DFT results

## baddeleyite (ZrO<sub>2</sub>), V<sub>O</sub>-V<sub>O</sub>, charge +1, spin 1/2, on the O site with 4 Zr at a mean 2.21 Å and the O site with 3 Zr at a mean 2.09 Å, about C1 symmetry, nucleus: Zr with 7 O at 2.05 to 2.28 Å, 6.3 Å from the atom with the most spin
PBEsol on HSE06 geometries results
remark: not checked against measurements; the sign means little, as η is near 1
⁹¹Zr quadrupole coupling constant C<sub>Q</sub>: 26.6 MHz